{"compound": "HCOOH(a) → COOH(a) + H(a) on Ru(10-15) precovered with 2.2 trimethylenemethane/nm²", "system": "1.35 nm² cell, tmm: trimethylenemethane", "method": "optB88-vdW//rev-vdW-DF2", "remark": "the same calculation in rev-vdW-DF2 missed its lab check on clean surfaces' barriers; the layer has a lower arrangement that the search missed; the barrier may be too high, as the path starts above the reactants' lowest state; counts from the reactant's rearranged layer; the top may be too high, as its layer is in a higher form than the reactant's; the search may have missed a lower arrangement of the layer; the clean surface's value is doubtful", "transition-state energy relative to that on the clean surface, both referenced to the gas phase [eV]": 0.42}
{"compound": "Ir(CH2CHCH2)3* → Ir(CH2CHCH2)2* + CH2CHCH2* on Ir(111) with 3.1 CH2CHCH2/nm² preadsorbed", "system": "slab cell with a surface area of 1.61 nm²", "method": "r2SCAN+rVV10//rev-vdW-DF2", "remark": "the same calculation in rev-vdW-DF2 missed its lab check on clean surfaces' barriers; the clean surface's value is doubtful; it binds differently on the clean surface", "transition-state energy relative to that on the clean surface, both referenced to the gas phase [eV]": 1.05}
{"compound": "N2H4(ads) → NH2NH(ads) + H(ads) on acetylacetonate-covered Mo(321) (1.8 ligands/nm²)", "system": "1.67 nm² cell, acac: acetylacetonate", "method": "optB88-vdW//rev-vdW-DF2", "remark": "the same calculation in rev-vdW-DF2 missed its lab check on clean surfaces' barriers; the layer has a lower arrangement that the search missed; the clean surface's cell may differ in width", "transition-state energy relative to that on the clean surface, both referenced to the gas phase [eV]": 0.03}
{"compound": "the reaction Rh(CH2CHCH2)(CO)2* → Rh(CO)2* + CH2CHCH2* on Rh(211) precovered with 1.9 CH2CHCH2 per nm²", "system": "1.07 nm² cell", "method": "r2SCAN+rVV10//rev-vdW-DF2", "remark": "the same calculation in rev-vdW-DF2 missed its lab check on clean surfaces' barriers; the layer rearranges into a higher form than its reference, and a lower one may exist; the clean surface was searched harder than the layer; the slab's lower magnetic state isn't used; the clean surface's value is doubtful", "transition-state energy relative to that on the clean surface, both referenced to the gas phase [eV]": 0.79}